[PET-OMat-S (machine-learned potential)] gallium(III) selenide (Ga2Se3) in P6_1: formation energy from the elements = -0.58 eV/atom; vs lab value: Ga2Se3 (phase not stated): formation enthalpy -406 kJ/mol